Calculated properties

At the HSE06 on r2SCAN geometries level, an O atom (bonded to 1 In, 1 Ga and 1 Zn at 1.93 to 2.09 Å) in amorphous InGaZnO4 (quenched structure 2, no defects) (remark: such values missed their lab check; a learned potential made the glass) shows a ¹⁷O NMR quadrupolar coupling parameter C_Q of 3.30 MHz.